First-principles data

PBEsol run on Si: silicon with 2 B and 1 N added, and 2 Si removed, in charge state −1, structure 8953de finished: energy referenced to the starting point = -0.39 eV
PBEsol run on HfO2: polar orthorhombic HfO2 with 2 H added, in charge state +2, structure ab6ae7 finished: energy referenced to the starting point = -0.51 eV